First-principles data

formula & symmetry & theory & lowest zone-centre optic mode frequency (negative when imaginary) [cm^-1] \\
\hline
tetragonal Nb$_2$Te & #129 & HSE06+D3(BJ) & 51.84 \\